Computed values

With DD-r2SCAN, we obtain for N on O's site in MgO (space group Fm-3m) (net spin 1 μB at charge +2 and 2 μB at charge +1) (remark: one charge is never the lowest (negative U); such values missed their lab check) a relaxation energy (charge +1, from the geometry of charge +2) of 6.08 eV. With HSE06 hybrid DFT, we obtain for Y on Hf's site next to a vacancy of O in monoclinic HfO2 (space group P21/c) (on the O site with 3 Hf neighbours at a mean 2.08 Å, net spin 1 μB at charge 0 and 0 μB at charge -1) (remark: such values missed their lab check) a relaxation energy (charge 0, from the geometry of charge -1) of 0.95 eV, a Huang Rhys factor (charge 0, from the geometry of charge -1) of 27, an effective phonon energy (charge 0, along the 0/-1 configuration coordinate) of 28 meV, a relaxation energy (charge -1, from the geometry of charge 0) of 0.90 eV, a Huang Rhys factor (charge -1, from the geometry of charge 0) of 26 and an effective phonon energy (charge -1, along the 0/-1 configuration coordinate) of 27 meV. With r2SCAN meta-GGA, we obtain for interstitial C next to interstitial C in 4H-SiC (space group P63mc) (net spin 0 μB at charge +2 and 1 μB at charge +1) (remark: such values missed their lab check) a relaxation energy (charge +2, from the geometry of charge +1) of 0.38 eV, a Huang Rhys factor (charge +2, from the geometry of charge +1) of 4.9, an effective phonon energy (charge +2, along the +2/+1 configuration coordinate) of 69 meV, a relaxation energy (charge +1, from the geometry of charge +2) of 0.49 eV, a Huang Rhys factor (charge +1, from the geometry of charge +2) of 5.5 and an effective phonon energy (charge +1, along the +2/+1 configuration coordinate) of 83 meV. With r2SCAN meta-GGA, we obtain for Te on O's site in wurtzite ZnO (space group P63mc) (net spin 0 μB at charge +2 and 1 μB at charge +1) (remark: one charge would lose its carrier to a band; from an extrapolated curve; such values missed their lab check) a relaxation energy (charge +2, from the geometry of charge +1) of 0.60 eV and a relaxation energy (charge +1, from the geometry of charge +2) of 1.76 eV. Calculations on a technetium substitutional on silicon in low quartz (silica) (net spin 2 μB at charge +1 and 1 μB at charge 0) with HISS (remark: the spin is unsure; such values missed their lab check) yield a relaxation energy (charge +1, from the geometry of charge 0) of 1.25 eV, a Huang Rhys factor (charge +1, from the geometry of charge 0) of 31, an effective phonon energy (charge +1, along the +1/0 configuration coordinate) of 32 meV, a relaxation energy (charge 0, from the geometry of charge +1) of 1.25 eV, a Huang Rhys factor (charge 0, from the geometry of charge +1) of 28 and an effective phonon energy (charge 0, along the +1/0 configuration coordinate) of 36 meV. Calculations on a pair made of a nitrogen monovacancy and a titanium substitutional on silicon in beta-silicon nitride (on the N site with 3 Si neighbours at a mean 1.73 Å, net spin 0 μB at charge -1 and 1 μB at charge -2, in a metastable form at charge -2) with r2SCAN meta-GGA (remark: such values missed their lab check) yield a relaxation energy (charge -1, from the geometry of charge -2) of 0.62 eV, a Huang Rhys factor (charge -1, from the geometry of charge -2) of 8.4, an effective phonon energy (charge -1, along the -1/-2 configuration coordinate) of 61 meV, a relaxation energy (charge -2, from the geometry of charge -1) of 0.63 eV, a Huang Rhys factor (charge -2, from the geometry of charge -1) of 8.5 and an effective phonon energy (charge -2, along the -1/-2 configuration coordinate) of 61 meV. Calculations on interstitial F in bixbyite In2O3 (space group Ia-3) (net spin 1 μB at charge 0 and 0 μB at charge -1) with HISS (remark: such values missed their lab check) yield a relaxation energy (charge -1, from the geometry of charge 0) of 1.78 eV. With HSE06 hybrid DFT, we obtain for a vacancy of Ga next to interstitial H in beta-Ga2O3 (space group C2/m) (on the Ga site with 4 O neighbours at a mean 1.84 Å, net spin 2 μB at charge 0 and 1 μB at charge -1, in a metastable form at charge 0) (remark: one charge is never the lowest (negative U); the spin is unsure; such values missed their lab check) a relaxation energy (charge 0, from the geometry of charge -1) of 1.00 eV, a Huang Rhys factor (charge 0, from the geometry of charge -1) of 24, an effective phonon energy (charge 0, along the 0/-1 configuration coordinate) of 34 meV, a relaxation energy (charge -1, from the geometry of charge 0) of 1.52 eV, a Huang Rhys factor (charge -1, from the geometry of charge 0) of 36 and an effective phonon energy (charge -1, along the 0/-1 configuration coordinate) of 37 meV.